formula, symmetry, method, E_f [eV per atom]
SrZr2NbN5, P21/c, r2SCAN meta-GGA, -1.6
Co3Ni4Cu, R-3m, r2SCAN meta-GGA, 0.0
monoclinic Mn2Au3Si, No. 11, r2SCAN meta-GGA, -0.2
triclinic HgWI6, No. 2, r2SCAN+rVV10, -0.2
trigonal Sr2LaMn2FeO9, No. 165, r2SCAN+U, -2.7
hexagonal ZrRu2O6, No. 193, r2SCAN meta-GGA, -1.9
BiInO3, P21/c, r2SCAN+rVV10, -1.6
monoclinic ZnAl2TaS6, No. 14, r2SCAN+rVV10, -1.2
NiCoO3, R3, r2SCANh, -1.3
BiRhO3, Pnma, r2SCAN meta-GGA, -1.1
monoclinic C10N2SeF6, No. 4, r2SCAN+D4, -0.5
ZrAsF, C2, r2SCAN+rVV10, -2.2